Computed values

* a shorted capacitor of tetragonal (P4mm) KNbO3 (001) between Ru-ended RuAl(001) electrodes, 17 cation planes thick, ending in NbO2, CsCl-type RuAl strained to fit the film, abrupt single-domain model, planes counted from the interface that the polarization points away from: r2SCAN+rVV10 (remark: not checked against measurements; the electrode is strained by up to 5.8%) density of states at the Fermi level in cation plane 1 0.10 per eV per cation, density of states at the Fermi level in cation plane 2 0.0043 per eV per cation, density of states at the Fermi level in cation plane 3 0.0067 per eV per cation, density of states at the Fermi level in cation plane 4 0.00013 per eV per cation, density of states at the Fermi level in cation plane 5 0.00076 per eV per cation, density of states at the Fermi level in cation plane 6 1.1e-05 per eV per cation
* CoSi2(001)/Pca2_1-Hf0.5Zr0.5O2(001)/CoSi2(001) junction in short circuit with Si termination of both electrodes, 10 cation planes thick, ordered alloy, fluorite-type CoSi2 strained to fit the film, abrupt single-domain model, polarization counted from cubic fluorite, planes counted from the interface that the polarization points away from: r2SCAN+rVV10 (remark: not checked against measurements; the electrode is strained by up to 5.1%) density of states at the Fermi level in cation plane 1 0.052 per eV per cation, density of states at the Fermi level in cation plane 2 0.0058 per eV per cation, density of states at the Fermi level in cation plane 3 0.00021 per eV per cation, density of states at the Fermi level in cation plane 4 1.3e-05 per eV per cation, density of states at the Fermi level in cation plane 5 1e-06 per eV per cation, density of states at the Fermi level in cation plane 6 1.8e-06 per eV per cation
* zero-bias (short-circuit) wurtzite Al0.67Sc0.33N(0001) capacitor with two SrO-terminated SrIrO3(001) contacts, 8 cation planes thick, ordered alloy with zigzag chains of the rarer cation, cubic perovskite SrIrO3 strained to fit the film, single domain, polarity named as it started, planes counted from the interface that the polarization points away from: r2SCAN+rVV10 (remark: not checked against measurements; the electrode is strained by up to 5.1%; the film didn't stay uniform, so its phase and any polarization are only the starting ones; an electrode reconstructed; an interface reacted) density of states at the Fermi level in cation plane 1 0.0042 per eV per cation, density of states at the Fermi level in cation plane 2 0.00036 per eV per cation, density of states at the Fermi level in cation plane 3 5.8e-05 per eV per cation, density of states at the Fermi level in cation plane 4 1.4e-05 per eV per cation, density of states at the Fermi level in cation plane 5 3.2e-05 per eV per cation, density of states at the Fermi level in cation plane 6 0.00014 per eV per cation
* ferroelectric o-phase (Pca21) Hf0.5Zr0.5O2 (001) layer between two grounded Mo (110) contacts, 8 cation planes thick, ordered alloy, at +1% biaxial strain, bcc Mo strained to fit the film, abrupt single-domain model, polarization counted from cubic fluorite, planes counted from the interface that the polarization points away from: r2SCAN+rVV10 (remark: not checked against measurements) density of states at the Fermi level in cation plane 1 0.098 per eV per cation, density of states at the Fermi level in cation plane 2 0.0061 per eV per cation, density of states at the Fermi level in cation plane 3 0.00035 per eV per cation, density of states at the Fermi level in cation plane 4 3.3e-05 per eV per cation, density of states at the Fermi level in cation plane 5 7.6e-05 per eV per cation, density of states at the Fermi level in cation plane 6 0.0011 per eV per cation
* VN(111)/Pca2_1-HfO2(111)/VN(111) junction in short circuit with N termination of both electrodes, t = 6 cation layers, B1 VN strain-matched to the film, abrupt monodomain model, P = 0 for cubic fluorite, P pointing from the first layer to the last: r2SCAN+rVV10 (remark: not checked against measurements; the electrode is strained by up to 7.3%; an electrode reconstructed) density of states at the Fermi level in cation plane 1 0.014 per eV per cation, density of states at the Fermi level in cation plane 2 0.0011 per eV per cation, density of states at the Fermi level in cation plane 3 5.1e-05 per eV per cation, density of states at the Fermi level in cation plane 4 2.6e-05 per eV per cation, density of states at the Fermi level in cation plane 5 0.00069 per eV per cation, density of states at the Fermi level in cation plane 6 0.013 per eV per cation
* ferroelectric o-phase (Pca21) Hf0.5Zr0.5O2 (001) layer between two grounded Rh (110) contacts, 8 cation planes thick, ordered alloy, fcc Rh strained to fit the film, abrupt single-domain model, polarization counted from cubic fluorite, polarized from bottom to top, with one O moved from the film's outermost layer into the electrode at the bottom interface, one per 79 Å², neutral cell, planes counted from the interface that the polarization points away from: r2SCAN+rVV10 (remark: not checked against measurements; the moved atom left the layer that it was put in) density of states at the Fermi level in cation plane 1 0.063 per eV per cation, density of states at the Fermi level in cation plane 2 0.0046 per eV per cation, density of states at the Fermi level in cation plane 3 0.00026 per eV per cation, density of states at the Fermi level in cation plane 4 1.9e-05 per eV per cation, density of states at the Fermi level in cation plane 5 3.3e-05 per eV per cation, density of states at the Fermi level in cation plane 6 0.00043 per eV per cation
* wurtzite Al0.67Sc0.33N(0001) film sandwiched between two Al(111) electrodes under short-circuit boundary conditions, abrupt-interface single-domain slab with 12 cation planes, minority cations forming ordered zigzag chains, film lattice imposed in plane on fcc Al, polarization directed toward higher plane numbers: r2SCAN+rVV10 (remark: not checked against measurements; an electrode reconstructed) density of states at the Fermi level in cation plane 1 0.030 per eV per cation, density of states at the Fermi level in cation plane 2 0.0038 per eV per cation, density of states at the Fermi level in cation plane 3 0.00053 per eV per cation, density of states at the Fermi level in cation plane 4 9.7e-05 per eV per cation, density of states at the Fermi level in cation plane 5 1.5e-05 per eV per cation, density of states at the Fermi level in cation plane 6 3.8e-06 per eV per cation
* ferroelectric o-phase (Pca21) Hf0.5Zr0.5O2 (001) layer between two grounded Ni (110) contacts, fcc nickel strained onto a cation-ordered film of 8 cation planes, sharp-interface monodomain model, polarization relative to the cubic CaF₂-type structure, first plane at the tail of the polarization vector: r2SCAN+rVV10 (remark: not checked against measurements) density of states at the Fermi level in cation plane 1 0.030 per eV per cation, density of states at the Fermi level in cation plane 2 0.0016 per eV per cation, density of states at the Fermi level in cation plane 3 0.00011 per eV per cation, density of states at the Fermi level in cation plane 4 9.8e-06 per eV per cation, density of states at the Fermi level in cation plane 5 2.8e-05 per eV per cation, density of states at the Fermi level in cation plane 6 0.00037 per eV per cation
* a shorted capacitor of polar (Pca21) Hf0.5Zr0.5O2 (111) between Ru(0001) electrodes, 6 cation planes thick, ordered alloy, hcp Ru strained to fit the film, abrupt single-domain model, polarization counted from cubic fluorite, with Ta in place of all the outermost cations and 1/2 O added for each outermost cation at its top interface, polarized away from the top interface, planes counted from the interface that the polarization points away from: r2SCAN+rVV10 (remark: not checked against measurements) density of states at the Fermi level in cation plane 1 0.069 per eV per cation, density of states at the Fermi level in cation plane 2 0.0033 per eV per cation, density of states at the Fermi level in cation plane 3 0.00017 per eV per cation, density of states at the Fermi level in cation plane 4 0.00036 per eV per cation, density of states at the Fermi level in cation plane 5 0.0068 per eV per cation, density of states at the Fermi level in cation plane 6 0.13 per eV per cation
* shorted MFM capacitor with a Pca21 ZrO2(001) ferroelectric layer and SrVO3(001) electrodes (VO2 termination), 8 cation planes thick, cubic perovskite SrVO3 strained to fit the film, abrupt single-domain model, polarization counted from cubic fluorite, planes counted from the interface that the polarization points away from: r2SCAN+rVV10 (remark: not checked against measurements; the electrode is strained by up to 6.3%; an electrode reconstructed) density of states at the Fermi level in cation plane 1 0.042 per eV per cation, density of states at the Fermi level in cation plane 2 0.0016 per eV per cation, density of states at the Fermi level in cation plane 3 0.00015 per eV per cation, density of states at the Fermi level in cation plane 4 1.7e-05 per eV per cation, density of states at the Fermi level in cation plane 5 2.3e-05 per eV per cation, density of states at the Fermi level in cation plane 6 0.00028 per eV per cation
* orthorhombic (Pca2_1) ZrO2(111) ferroelectric capacitor with N-terminated MoN(0001) electrodes at zero bias, film thickness 6 cation planes, NiAs-type MoN electrodes strained to the film, sharp interfaces, single domain, cubic fluorite reference for P, plane index increasing in the direction of P: r2SCAN+rVV10 (remark: not checked against measurements; an electrode reconstructed; the film became distorted at an interface) density of states at the Fermi level in cation plane 1 0.011 per eV per cation, density of states at the Fermi level in cation plane 2 0.00083 per eV per cation, density of states at the Fermi level in cation plane 3 5.1e-05 per eV per cation, density of states at the Fermi level in cation plane 4 1.1e-05 per eV per cation, density of states at the Fermi level in cation plane 5 0.00014 per eV per cation, density of states at the Fermi level in cation plane 6 0.0032 per eV per cation
* a shorted capacitor of polar (Pca21) ZrO2 (111) between Rh(111) electrodes, 6 cation planes thick, fcc Rh strained to fit the film, abrupt single-domain model, polarization counted from cubic fluorite, planes counted from the interface that the polarization points away from: r2SCAN+rVV10 (remark: not checked against measurements) density of states at the Fermi level in cation plane 1 0.052 per eV per cation, density of states at the Fermi level in cation plane 2 0.0029 per eV per cation, density of states at the Fermi level in cation plane 3 0.00015 per eV per cation, density of states at the Fermi level in cation plane 4 0.00021 per eV per cation, density of states at the Fermi level in cation plane 5 0.0037 per eV per cation, density of states at the Fermi level in cation plane 6 0.069 per eV per cation